{"formula": "Ba3SrNb2O9", "sg": "P-3m1", "case": "-3% biaxial strain in the (10-10) plane", "xc": "SCAN0", "computed smallest direct gap [eV]": 5.584}
{"formula": "Hg₂ZnSSe₂", "sg": "Imm2, #44", "xc": "HISS+SOC", "computed smallest direct gap [eV]": 0.949, "hole mass (harmonic mean over directions) [m_e]": 0.190}